Be₄KAs₃ [No. 123] by r²SCANh => computed lowest direct band-gap energy E_dir 1.692 eV
Sc₂Sn₂Te₅ [No. 164] by HSE06 => computed lowest direct band-gap energy E_dir 0.883 eV